First-principles data

Q: What does BEEF-vdW, on RPBE's structures give for a (11-2) slab of Cu4Be in P21/m (slab: large)?
A: The Cl adsorption energy (BEEF-vdW) is -1.25 eV, the E_ads of OH (BEEF-vdW) is -1.17 eV and the BEEF-vdW adsorption energy difference E_ads(Cl) − E_ads(OH) is -0.08 eV.

Q: What does BEEF-vdW, on RPBE's structures give for a (001) slab of MgTi2B6 in C2/m (slab: large)?
A: The Cl adsorption energy (BEEF-vdW) is -2.30 eV, the E_ads of OH (BEEF-vdW) is -2.22 eV and the BEEF-vdW adsorption energy difference E_ads(Cl) − E_ads(OH) is -0.08 eV.

Q: What does BEEF-vdW, on RPBE's structures give for a (100) slab of AgMg8Cd7Te16 in Pm?
A: The Cl adsorption energy (BEEF-vdW) is -0.43 eV.